Measurements on bulk NiP2 (C2/c) find an optical gap of 0.73 eV (298 K). When the (001) facet of monoclinic nickel diphosphide (12.1 Å thin film) is calculated with HSE06 hybrid DFT (remark: doubtful), the calculated bandgap energy is 0.0 eV.
We ran HSE06@PBE on the (110) facet of orthorhombic GeSiO4 (space group C2221) (10.1 Å thin film) and found that its electron affinity χ is 4.1 eV.
When a neutral O vacancy in Zr3O (space group P6322) (24-atom cell) is calculated with DFT (PBEsol), the DOS within ~0.4 eV of EF is 0.738 states/eV per atom.
We ran DFT (PBE) on a neutral vacancy on the Zn sublattice (V(Zn)) (site 1 of 2) in hexagonal HgZn2S3 (space group P63mc) (36-atom host supercell) and found that its average outward movement of the atoms coordinating the defect site is 0.023 Å and its maximum displacement of a host atom from its unrelaxed position is 0.123 Å.